Simulation summary

[r2SCAN+rVV10] CeRbS2 (R-3m): slope of E_g versus pressure = -103 meV/GPa, theoretical slope of E_g versus the natural logarithm of volume = 4.41 eV, theoretical slope of the minimum direct gap vs. ln(V/V_0) = 4.35 eV, volume dependence of the magnetic moment, ∂ln m/∂ln V = 0.08, B = 42.6 GPa
[r²SCAN] ordered In0.5Ga1.5Sn (Cmcm): interband part of Im ε(ω) at a photon energy of 3 eV = 9.4, interband part of Im ε(ω) at a photon energy of 5 eV = 3.1